| compound | space group | system | method | remark | result |
|---|---|---|---|---|---|
| hcp Ru (33$\bar{6}$8)[1$\bar{1}$00] symmetric tilt grain boundary | - | - | r²SCAN | not checked against measurements | work of separation 4.93 J/m² |
| surface reaction CH$_{2}$NH$_{2}$_ads → CH$_{2}$_ads + NH$_{2}$_ads over Mo(111) | - | - | RPBE//rev-vdW-DF2 | not checked against measurements | reaction energy (each species adsorbed separately) -0.78 eV |
| vacancy-compensated Sc-doped ZrO$_{2}$ in the antipolar Pbca structure, 6.25% Sc on cation sites, 1.56% V_O on O sites | - | 0 GPa, Zr$_{30}$Sc$_{2}$O$_{63}$ quasirandom supercell, single configuration | HSE06 on r2SCAN+rVV10 geometries | not checked against measurements | highest filled level relative to the polar Pca21 phase's (aligned at the anions) -0.11 eV; lowest empty level relative to the polar Pca21 phase's (aligned at the anions) -0.06 eV |
| diamond cubic Si | Fd-3m | Pt on Si's site next to interstitial O, charge +1, spin 1/2, about Cs symmetry, nucleus: Pt with 4 Si at 2.33 to 2.37 Å, part of the defect and with the most spin | PBEsol on HSE06 geometries | transition-metal guests' couplings missed their lab check; probably depends on the cell's size; the orbital term is left out, and may be large | axial ¹⁹⁵Pt hyperfine coupling b (A∥ = a + 2b) 127 MHz |
| rock salt Al0.83Sc0.17N with Y on 16.7% of the cation sites | - | stress-free, one quasi-random Al32Sc8Y8N48 cell | r2SCAN+rVV10 | - | volume per cation site 19.98 Å³ |
| amorphous In-Ga mixed oxide with a molar In-to-Ga ratio of 1:1 | - | O atom (neighbours In at 2.14 Å (which has 5 O), In at 2.19 Å (6 O), In at 2.23 Å (6 O), In at 2.26 Å (6 O); 2.36 Å from the defect) at an O vacancy (charge +2; the missing O was bonded to 2 In and 1 Ga; nearest metals In at 2.1 Å, Ga at 2.5 Å, In at 2.6 Å, In at 3.2 Å and In at 3.3 Å), broadened by 1 eV, energy scale aligned to the experimental peak of ZnO | LAK with a full core hole on r2SCAN geometries | such values missed their lab check; a learned potential made the glass; includes a lasting rearrangement of the glass | onset of the O K-edge absorption (where the cross-section reaches 0.25 Mb) 531.40 eV; centroid of the O K-edge absorption (over 528 to 548 eV) 538.17 eV; peak energy of the O K-edge absorption (1st of 4 peaks) 533.6 eV; peak energy of the O K-edge absorption (2nd of 4 peaks) 537.7 eV; peak energy of the O K-edge absorption (3rd of 4 peaks) 539.6 eV; peak energy of the O K-edge absorption (4th of 4 peaks) 541.8 eV |
| lacunar spinel Nb$_{4}$GaS$_{8}$ | - | r2SCAN-relaxed structure | GGA-PBEsol | - | mean Fermi velocity 1.73 ×10⁵ m/s |
| Br atom loss from gaseous WClBr$_{3}$ to form WClBr$_{2}$ | - | - | r2SCAN-D4//ωB97X-D3(BJ) | not checked against measurements | bond dissociation energy at 0 K 3.47 eV |
| gaseous CH2FCH2F | - | name: 1,2-difluoroethane | r2SCAN-D4//ωB97X-D3(BJ) | - | adiabatic ionization energy 10.97 eV |
| reactant complex (RC) for the abstraction SiH$_{3}$N(CH$_{3}$)$_{2}$(g) + Cl(g) → SiH$_{2}$N(CH$_{3}$)$_{2}$(g) + HCl(g) | - | total electron spin 1/2 | PW6B95-D3(BJ)//ωB97X-D3(BJ) | not checked against measurements | enthalpy at 298 K relative to the separated reactants -93.5 kJ/mol |
| (101)-oriented α-cristobalite SiO$_{2}$ with a single-silanol surface concentration of 4.9 × 10¹⁴ cm⁻² | - | Mo atom (in ClH3MoO3; bonded to 3 O and Cl, and to 2 O of the surface) of the adsorbed product of the step O-MoCl2(OH)2* + H2O → O-MoCl(OH)3* + HCl (earlier: MoCl5 binds at O-H and loses Cl as HCl, then H2O replaces the grafted group's Cl with OH, releasing HCl (twice)), adsorbed at an areal density of 0.61/nm² | PBEsol ΔSCF on r2SCAN+rVV10 geometries | its lab check passed, but had no case like this; its calibration, in a metal, may not carry over; the product may have lower forms; about the mean of a spin-split line; functionals disagree widely; less sure for a transition metal in a compound | core-level Mo 3d5/2 binding energy (from the vacuum level of the adsorbate-free surface, calibrated to one measured line) 237.46 eV |
| freestanding (100)-oriented film of rocksalt MgO (Fm-3m, 8 cation layers thick) | - | 4 adsorbed HF per face in a 2×2 cell (35 Å²) | r2SCAN+rVV10 | not checked against measurements; it may have no barrier to the lower form; sensitive to the arrangement of H; only metastable; the k-mesh can miss a band edge | electron affinity (from the bulk band edge, face with the higher vacuum level) 2.97 eV; electron affinity (from the bulk band edge, face with the lower vacuum level) 0.60 eV |
| the aqueous equilibrium [WO2Cl2(OH)(H2O)]⁻ ⇌ [WO2Cl2(OH)2]²⁻ + H⁺ | - | - | PBE0-D3(BJ)/SMD//B3LYP-D4 with no outer waters and a literature proton hydration energy | the same calculation in ωB97M-V/SMD missed its lab check; the method's mean absolute error on like measurements is 4.1 log units | pKa at 25 °C 6.0 |
| a free-standing (010) film of 8 cation layers cut from polar orthorhombic (Pca21) HfO2 | - | polar axis c, bare | r2SCAN+rVV10 | not checked against measurements | mean bond length of O bound to 2 cations (at the surface) 1.98 Å; mean Bader charge of O bound to 2 cations (at the surface) -1.23 e; mean bond length of O bound to 4 cations (at the surface) 2.21 Å; mean Bader charge of O bound to 4 cations (at the surface) -1.36 e |
| gas-phase reaction MoCl5 + cyclo[OSiH2OSiH2OSiH2OSiH2] → Mo(OSiH2OSiH2OSiH2OSiH2Cl)Cl4 | - | second reactant: a molecular model of a siloxane ring of four Si; surface modeled: silica | PW6B95-D3(BJ)//ωB97X-D3(BJ) | not checked against measurements | reaction enthalpy at 298 K -42.1 kJ/mol |
| one Pt atom adsorbed on bare β-Mo$_{2}$N-type tetragonal W$_{2}$N(001) | - | - | RPBE | the same calculation in r2SCAN+rVV10 missed its lab check on metal adatoms; the surface is metastable, as it has a lower form | adsorption energy from the free atom (negative if bound) -5.542 eV |